Computed values

| Formula | Space group | Case | Method | Remark | Result |
|---|---|---|---|---|---|
| HfS2/PtO2 van der Waals heterostructure | - | - | HSE06 with r2SCAN's spin-orbit shift | - | calculated band gap Eg of PtO2 3.43 eV; calculated band gap Eg of HfS2 2.01 eV |
| Fm-3m Pt(100) on Pnma CaTiO3(010) | - | - | r2SCAN+rVV10 with HSE06 band edges | this method failed a lab check: a barrier's change between two metals on one substrate | Schottky barrier Φn 1.16 eV; Schottky barrier Φp 2.77 eV |
| trigonal MgCl2(0001)/monoclinic SrSiO3(10-1) interface | - | - | r2SCAN+rVV10 | - | work of separation (WoS) 0.440 J m-2; shortest film–substrate distance 1.92 Å; interface dipole Δ 1.57 eV |
| Si0.5Ge0.4375Sn0.0625/Si on Si(001) | - | - | HSE06+SOC | - | conduction band offset (Si relative to Si0.5Ge0.4375Sn0.0625) -0.131 eV; valence band offset (Si0.5Ge0.4375Sn0.0625 relative to Si) 0.658 eV; calculated band gap Eg of Si0.5Ge0.4375Sn0.0625 0.596 eV; calculated band gap Eg of Si 1.12 eV |
| Hg4InGa7O16 | R-3m | carriers: electrons | HSE06 | - | HSE06 electron effective mass along the lightest direction 0.20 m_e; largest principal electron effective mass (HSE06) 0.22 m_e; assured electron DOS mass mde calculated with the HSE06 hybrid functional 0.21 m_e; HSE06 conduction-band complexity factor 1; assured electron complexity factor (HSE06) 1; smallest HSE06 direct gap between the first and second conduction bands near the band edge 2.46 eV |
| cubic Co2MnSi(110)/cubic LiBr(110) interface, lattice match 2 | - | - | r2SCAN+rVV10 | this method failed a lab check: work of separation | work of separation (WoS) 0.636 J m-2 |
| Re2Si | P-62m | - | r2SCAN | - | magnetic moment per atom 0.0 μB per atom |
| Fm-3m NaBr(100) on Fm-3m RbI(100) | - | - | r2SCAN+rVV10 with HSE06 band edges | - | valence band offset (NaBr relative to RbI) -0.655 eV; conduction band offset (NaBr relative to RbI) 0.0768 eV |
| tetragonal K2PtCl4(100)/cubic Ge(111) interface | - | - | r2SCAN+rVV10 | - | work of separation (WoS) 0.286 J m-2; shortest film–substrate distance 3.33 Å; interface dipole Δ -1.42 eV |
| Li4Re2O9 (0001) | P-3c1 | - | G0W0@r2SCAN, with the vacuum from r2SCAN | - | quasiparticle ionisation energy (IE) from G_0W_0 7.06 eV; electron affinity from one-shot GW 2.42 eV |
| LaYScAlO6 | P42 | (001) surface | r2SCAN | may be polar | surface energy 1.7 J m-2 |
| Fm-3m PbS(111) on R-3m RbYS2(0001) | - | - | r2SCAN+rVV10 with HSE06 band edges | - | valence band offset (PbS relative to RbYS2) 1.45 eV; conduction band offset (PbS relative to RbYS2) -1.33 eV |
| Ta5B6 (131) | Cmmm | - | r2SCAN | - | surface energy 2.9 J m-2 |
| Fm-3m Al(100) on I4/mmm Ba2SnO4(001) | - | - | r2SCAN+rVV10 | this method failed a lab check: work of separation | work of separation (WoS) 0.937 J m-2 |
| hexagonal Ho(10-10)/B1 KF(100) interface | - | - | r2SCAN+rVV10 | this method failed a lab check: work of separation | work of separation (WoS) 0.740 J m-2 |
| hexagonal GaN(10-10) on a trigonal MgO2H2(0001) substrate | - | - | r2SCAN+rVV10 with HSE06 band edges | - | valence band offset (GaN relative to MgO2H2) 2.89 eV; conduction band offset (GaN relative to MgO2H2) -0.459 eV |